DFT results

compound & system & functional & remark & result \\
\hline
the reaction CCH2CH2CO* + O* → CCHCH2CO* + OH* on Ru(0001) & - & harmonic transition-state theory on rev-vdW-DF2 & this method missed its lab check on barriers & log10 of the forward rate constant in site⁻¹ s⁻¹ at 200 °C and unit coverages -2.5; log10 of the forward rate constant in site⁻¹ s⁻¹ at 300 °C and unit coverages 0.1; log10 of the forward rate constant in site⁻¹ s⁻¹ at 400 °C and unit coverages 2.0; log10(k$_{rev}$/s⁻¹) at 300 °C, per site at unit coverages 5.2 \\
MoCl$_{4}$(a) + Si(a) → MoCl$_{3}$(a) + SiCl(a) on Mo$_{3}$Si(110) (Si-terminated) & - & harmonic transition-state theory on optB88-vdW//rev-vdW-DF2 & the same calculation in rev-vdW-DF2 missed its lab check on barriers & log10 of the forward rate constant in site⁻¹ s⁻¹ at 200 °C and unit coverages 6.9; log10 of the forward rate constant in site⁻¹ s⁻¹ at 300 °C and unit coverages 8.0; log10 of the forward rate constant in site⁻¹ s⁻¹ at 400 °C and unit coverages 8.7; log10(k$_{rev}$/s⁻¹) at 300 °C, per site at unit coverages 4.5 \\
the reaction CH3CHCHC* → CH2CHCHC* + H* on Ir(111) & - & harmonic transition-state theory on rev-vdW-DF2 & this method missed its lab check on barriers & 200 °C forward rate constant, log10(k/s⁻¹) 6.9; 300 °C forward rate constant, log10(k/s⁻¹) 7.9; 400 °C forward rate constant, log10(k/s⁻¹) 8.6; log10(k$_{rev}$/s⁻¹) at 300 °C, per site at unit coverages 5.6 \\
splitting of an adsorbed N$_{2}$ molecule into 2 N adatoms on B-precovered Mo(110), B coverage 23.2 nm⁻² & cell cross-section 1.12 nm^2 & harmonic transition-state theory on optB88-vdW//rev-vdW-DF2 & the same calculation in rev-vdW-DF2 missed its lab check on clean surfaces' barriers & 200 °C forward rate constant, log10(k/s⁻¹) 11.9; 300 °C forward rate constant, log10(k/s⁻¹) 12.1; 400 °C forward rate constant, log10(k/s⁻¹) 12.3; log10(k$_{rev}$/s⁻¹) at 300 °C, per site at unit coverages -8.0; log10 of the fraction of gas-phase collisions with the surface that lead to reaction at 300 °C -0.8 \\
surface reaction CCHCHCHCO_ads → CHCHCHC_ads + CO_ads over Rh(111) & - & harmonic transition-state theory on RPBE//rev-vdW-DF2 & - & 200 °C forward rate constant, log10(k/s⁻¹) 8.6; 300 °C forward rate constant, log10(k/s⁻¹) 9.5; 400 °C forward rate constant, log10(k/s⁻¹) 10.1; log10(k$_{rev}$/s⁻¹) at 300 °C, per site at unit coverages 1.1 \\
the reaction Ti(NH)I2* → TiI2* + NH* on N/Ti-terminated TiN(100) & - & harmonic transition-state theory on rev-vdW-DF2 & this method missed its lab check on barriers; the saddle has no imaginary mode on a rigid slab & 200 °C forward rate constant, log10(k/s⁻¹) -14.9; 300 °C forward rate constant, log10(k/s⁻¹) -10.1; 400 °C forward rate constant, log10(k/s⁻¹) -6.7; log10(k$_{rev}$/s⁻¹) at 300 °C, per site at unit coverages 7.9 \\
the reaction Al(N(CH3)2)Br* → Al(N(CH3)2)* + Br* on Al/Sc-terminated Al3Sc(111) & - & harmonic transition-state theory on RPBE//rev-vdW-DF2 & - & 200 °C forward rate constant, log10(k/s⁻¹) 11.9; 300 °C forward rate constant, log10(k/s⁻¹) 12.2; 400 °C forward rate constant, log10(k/s⁻¹) 12.5; log10(k$_{rev}$/s⁻¹) at 300 °C, per site at unit coverages 10.5 \\
Al(N(CH$_{3}$)$_{2}$)F* → AlF* + N(CH$_{3}$)$_{2}$* on the Al/Co-terminated CoAl(110) surface & - & harmonic transition-state theory on r2SCAN+rVV10//rev-vdW-DF2 & the same calculation in rev-vdW-DF2 missed its lab check on barriers; the slab's lower magnetic state isn't used & 200 °C forward rate constant, log10(k/s⁻¹) 8.7; 300 °C forward rate constant, log10(k/s⁻¹) 9.3; 400 °C forward rate constant, log10(k/s⁻¹) 9.8; log10(k$_{rev}$/s⁻¹) at 300 °C, per site at unit coverages 9.0 \\
decomposition of HCN* into CN* and H* over Ni/Si-terminated NiSi(010) (lattice constants ordered b < a < c) & - & harmonic transition-state theory on optB88-vdW//rev-vdW-DF2 & the same calculation in rev-vdW-DF2 missed its lab check on barriers; the surface itself rearranges & 200 °C forward rate constant, log10(k/s⁻¹) 1.5; 300 °C forward rate constant, log10(k/s⁻¹) 3.6; 400 °C forward rate constant, log10(k/s⁻¹) 5.1; log10(k$_{rev}$/s⁻¹) at 300 °C, per site at unit coverages 4.2; log10 of the fraction of gas-phase collisions with the surface that lead to reaction at 300 °C 0.0 \\
dissociation of Al(acac)* into Al* and acac* on Cu(111) & acac: acetylacetonate & harmonic transition-state theory on r2SCAN+rVV10//rev-vdW-DF2 & the same calculation in rev-vdW-DF2 missed its lab check on barriers & 200 °C forward rate constant, log10(k/s⁻¹) -11.2; 300 °C forward rate constant, log10(k/s⁻¹) -7.0; 400 °C forward rate constant, log10(k/s⁻¹) -4.0; log10(k$_{rev}$/s⁻¹) at 300 °C, per site at unit coverages 11.4 \\
Al(N(CH$_{3}$)$_{2}$)(C$_{2}$H$_{5}$)* → Al(C$_{2}$H$_{5}$)* + N(CH$_{3}$)$_{2}$* on the Al-terminated γ-TiAl(110) surface & - & harmonic transition-state theory on r2SCAN+rVV10//rev-vdW-DF2 & the same calculation in rev-vdW-DF2 missed its lab check on barriers; the slab's lower magnetic state isn't used & 200 °C forward rate constant, log10(k/s⁻¹) 5.2; 300 °C forward rate constant, log10(k/s⁻¹) 6.6; 400 °C forward rate constant, log10(k/s⁻¹) 7.7; log10(k$_{rev}$/s⁻¹) at 300 °C, per site at unit coverages 8.2 \\
HCOOH + F → HCOO + HF reaction with all species adsorbed on W(110) & - & harmonic transition-state theory on optB88-vdW//rev-vdW-DF2 & the same calculation in rev-vdW-DF2 missed its lab check on barriers & log10 of the forward rate constant in site⁻¹ s⁻¹ at 200 °C and unit coverages 8.7; log10 of the forward rate constant in site⁻¹ s⁻¹ at 300 °C and unit coverages 9.8; log10 of the forward rate constant in site⁻¹ s⁻¹ at 400 °C and unit coverages 10.5 \\
elementary step MoO$_{2}$Br* → MoOBr* + O* on β-Mo$_{2}$N(001) (Mo/N termination) & - & harmonic transition-state theory on r2SCAN+rVV10//rev-vdW-DF2 & the same calculation in rev-vdW-DF2 missed its lab check on barriers & 200 °C forward rate constant, log10(k/s⁻¹) 1.6; 300 °C forward rate constant, log10(k/s⁻¹) 3.6; 400 °C forward rate constant, log10(k/s⁻¹) 5.0; log10(k$_{rev}$/s⁻¹) at 300 °C, per site at unit coverages 5.8 \\
SiCl$_{3}$N(CH$_{3}$)$_{2}$(ads) → N(CH$_{3}$)$_{2}$(ads) + SiCl$_{3}$(ads) on Si-terminated t-MoSi$_{2}$(112) & - & harmonic transition-state theory on RPBE//rev-vdW-DF2 & a lower path, on which other bonds change too, may exist; only an estimate, as no saddle converged; the reactant is unbound in this method, so this means little & 200 °C forward rate constant, log10(k/s⁻¹) 3.9; 300 °C forward rate constant, log10(k/s⁻¹) 5.6; 400 °C forward rate constant, log10(k/s⁻¹) 6.8 \\